r²SCAN (on a learned potential's structures, which DFT didn't relax again where its forces were small, with any size correction from that potential's own relaxations) gives tetragonal zinc cyanamide (ZnCN2) (space group I-42d, no. 122) a 3D Zn vacancy migration barrier of 0.66 eV.